First-principles data

## amorphous SiO2 surface bearing 4.1 OH groups per nm², reaction O-H* + Ir(acac)3 → O-Ir(acac)2* + Hacac (Ir(acac)3 = tris(acetylacetonato)iridium) at a full inhibitor layer of (dimethylamino)trimethylsilane (bound by SiMe3(NMe2) + H* → SiC3H9* + C2H7N; 2.8 per nm²), less one molecule per cell,, lateral cell area: 1.45 nm²
r2SCAN+rVV10 results
remark: not checked against measurements; from a constrained structure, not a true saddle; one patch of a glass that a learned potential made; the slab has a lower form; the top may be a constrained point on the way into the layer
transition-state energy referenced to the reactants at infinite separation: 0.61 eV

## amorphous HfO2 with 6.7 OH per nm², HfCl4 adsorbed on a full inhibitor layer of benzoic acid (bound by PhCOOH + OH* → C7H5O2* + H2O; 5.0 per nm²), 1.19 nm² cell
HSE06-D3(BJ)//r2SCAN+rVV10 results
remark: not checked against measurements; one patch of a glass that a learned potential made
ΔE_ads for the molecularly adsorbed state (negative = stable): -0.54 eV

## bare W(110), reaction Mo(cht)(CO)3 → C10H7MoO3* + H* (by C-H scission; Mo(cht)(CO)3 = tricarbonyl(cycloheptatriene)molybdenum) at a full inhibitor layer of ethanol (bound by EtOH → C2H5O* + ½ H2; 6.7 per nm²), 1.48 nm² cell
r2SCAN+rVV10 results
remark: an unconfirmed saddle; the inhibitors move aside, over an unknown barrier
Bader charge of the reacting C atom at the transition state: -0.06 e
Bader charge of the reacting H atom at the transition state: -0.20 e

## bare TiN(100) surface, reaction MoCl5 → MoCl4* + Cl* at a full inhibitor layer of 1,2-ethanedithiol (bound by ethanedithiol → C2H5S2* + ½ H2; 3.4 per nm²), lateral cell area: 1.78 nm²
r2SCAN+rVV10 results
remark: not checked against measurements; other bonds change too; the inhibitors move aside, over an unknown barrier; the reference layer relaxed to a lower form
energy change of reaction from isolated reactants to adsorbed products: -3.18 eV

## H/Ru(0001) (θ = 1 ML, fcc hollows), tetrakis(dimethylamido)hafnium adsorbed, lateral cell area: 1.01 nm²
r2SCAN+rVV10 results
shift in the slab cell's dipole moment caused by adsorption (positive end towards vacuum counted as positive): 0.55 e Å
Δφ on adsorption: -0.98 eV
shift in the adsorption energy due to zero-point vibrations: 0.04 eV
harmonic-limit adsorption entropy at 250 °C, 1 bar: -236 J/(mol K)

## Si0.5Ge0.5(100), with OH on each dimer's Si and H on its Ge, on alternate sides of the row, bis(ethylcyclopentadienyl)ruthenium adsorbed, 1.22 nm² cell
r2SCAN+rVV10 results
remark: not checked against measurements; one random arrangement of the alloy
ΔE_ads for the molecularly adsorbed state (negative = stable): -0.99 eV

## amorphous MoO3 with 4.1 OH/nm² (model of the native oxide on Mo), reaction O-H* + Ru(EtCp)2 → O-Ru(EtCp)* + EtCpH (Ru(EtCp)2 = bis(ethylcyclopentadienyl)ruthenium) at a full inhibitor layer of aniline (bound by aniline + OH* → C6H6N* + H2O; 2.7 per nm²), less one molecule per cell,, supercell area 1.46 nm², p_gas = 10 Pa
transition-state theory on rev-vdW-DF2//r2SCAN+rVV10 results
remark: not checked against measurements; an unconfirmed saddle; one patch of a glass that a learned potential made; with estimated vibrations
Arrhenius activation energy of the surface reaction starting from the adsorbed state at 250 °C: 0.25 eV
base-10 logarithm of the unimolecular rate constant from the adsorbed state in s⁻¹ at 250 °C: 10.6
log10 of the reaction probability at 250 °C: -11.4

## bare molybdenum(110), reaction CoCp(CO)2 → C7H4CoO2* + H* (by C-H scission; CoCp(CO)2 = dicarbonyl(cyclopentadienyl)cobalt), lateral cell area: 1.12 nm²
RPBE//r2SCAN+rVV10 results
remark: r2SCAN+rVV10 missed its lab check on barriers
transition-state energy referenced to the reactants at infinite separation: -1.25 eV

## bare copper(111), reaction Hf(NMe2)4 → Hf(NMe2)3* + NMe2* (Hf(NMe2)4 = tetrakis(dimethylamido)hafnium) at a full inhibitor layer of 1,3-diisopropylimidazol-2-ylidene (bound by IiPr → IiPr*; 1.3 per nm²), supercell area 1.48 nm², p_gas = 10 Pa
transition-state theory on rev-vdW-DF2//r2SCAN+rVV10 results
remark: not checked against measurements; an unconfirmed saddle; the inhibitors move aside, over an unknown barrier; with estimated vibrations
base-10 logarithm of the unimolecular rate constant from the adsorbed state in s⁻¹ at 250 °C: -17.6

## wurtzite CoO(0001) with 5.7 bridging OH per nm² (a model of native cobalt oxide), reaction Mo(PhEt)2 → Mo(PhEt)* + PhEt (Mo(PhEt)2 = bis(ethylbenzene)molybdenum), supercell area 1.40 nm², p_gas = 10 Pa
transition-state theory on HSE06-D3(BJ)//r2SCAN+rVV10 results
remark: not checked against measurements
Arrhenius desorption energy E_des of the gaseous product, T = 250 °C: 0.74 eV
decadic logarithm of the rate constant for release of the gaseous product from the surface in s⁻¹ at 250 °C: 10.3

## β-Si3N4(0001) with 6.0 Cl and 6.0 NH per nm², reaction Cl* + MoF6 → F* + MoF5Cl, 1.50 nm² cell
rev-vdW-DF2//r2SCAN+rVV10 results
remark: r2SCAN+rVV10 missed its lab check on barriers
ΔE‡ (from the adsorbed state): 1.75 eV
transition-state energy referenced to the reactants at infinite separation: 1.56 eV

## amorphous Al2O3 with 7.2 OH per nm², reaction O-[C6H12BO2]* + MoO2Cl2 → O-MoO2Cl* + [C6H12BO2]Cl at a full inhibitor layer of pinacolborane (bound by HBpin + H* → BC6H12O2* + H2; 2.7 per nm²), 1.11 nm² cell, gas at 10 Pa
transition-state theory on ωB97M-V//r2SCAN+rVV10 results
remark: not checked against measurements; an unconfirmed saddle; one patch of a glass that a learned potential made; the slab has a lower form; with estimated vibrations
Arrhenius activation energy of the surface reaction starting from the adsorbed state at 400 °C: 0.79 eV
base-10 logarithm of the unimolecular rate constant from the adsorbed state in s⁻¹ at 400 °C: 5.7
log10(k_rev/s⁻¹) at 400 °C: 10.9
log10 of the reaction probability at 400 °C: -6.8

## bare Pt(111), tetrakis(dimethylamido)hafnium adsorbed on a full inhibitor layer of acetic acid (bound by AcOH → C2H3O2* + ½ H2; 7.2 per nm²), less one molecule per cell,, 1.67 nm² cell, gas at 10 Pa
transition-state theory on r2SCAN+rVV10 results
remark: not checked against measurements; the inhibitors move aside, over an unknown barrier; with estimated vibrations
log10 of the fractional coverage of physisorbed or chemisorbed intact molecules in equilibrium with the gas at 250 °C, not counting reactions: -6.9

## disordered RuO2 layer on Ru(0001), with 3.8 OH per nm² (a model of ruthenium's native oxide), tetrakis(dimethylamido)zirconium adsorbed, 1.57 nm² cell, gas at 10 Pa
transition-state theory on rev-vdW-DF2//r2SCAN+rVV10 results
remark: not checked against measurements; includes a change of the surface's moments; includes a rearrangement of the surface; its electronic state is in doubt; one patch of a glass that a learned potential made
log10 of the fractional coverage of physisorbed or chemisorbed intact molecules in equilibrium with the gas at 250 °C, not counting reactions: 0.0

## bare NiAl(110), tetrakis(dimethylamido)hafnium adsorbed on a full inhibitor layer of butanethiol (bound by BuSH → C4H9S* + ½ H2; 6.5 per nm²), 0.92 nm² cell
optB88-vdW//r2SCAN+rVV10 results
remark: not checked against measurements; crowded by its periodic images
ΔE_ads for the molecularly adsorbed state (negative = stable): -0.87 eV